Al2Pt [Fm-3m], free-standing 1.15 nm diameter [100] nanowire, wire stoichiometry Al24Pt12, 36 atoms in the 1D unit cell by r²SCAN → share of the bulk's bonds lost in the ideal cut (bonds of up to 3.07 Å) 21 %, share of undercoordinated atoms in the ideal cut 64 %
IrSi [Pnma], free-standing 0.86 nm diameter [001] nanowire, wire stoichiometry Ir13Si13, 26 atoms in the 1D unit cell by r²SCAN → share of the bulk's bonds lost in the ideal cut (bonds of up to 2.89 Å) 28 %, share of undercoordinated atoms in the ideal cut 73 %